According to DFT-PBEsol, GaInPd2 (space group P4/mmm) has a volume of 16 Å³/atom.
According to DFT-PBEsol, Hg substituting for Al in CdAlAsSe (space group R3m) (1 in 7) has a substitution energy of 2.0 eV.
At the DFT-PBEsol level, the (11-20) surface plane of AlCu3Ni (space group R3m) (5.2 Å film) shows a mean distance to the nearest neighbour of 2.409 Å, a distance between the film's outermost nuclei of 4.275 Å and a shortest distance between two atoms of 2.327 Å.
According to DFT-r2SCAN, Au substituting for Cd (site 1 of 3) in Cd3Zn5Se4Te4 (space group Cm) (1 in 9) (remark: doubtful: the moment doesn't fit the electron count, so bands are partly filled on this k-mesh) has a net spin moment of the cell of 0.540 μB and a largest spin moment on one atom of 0.073 μB.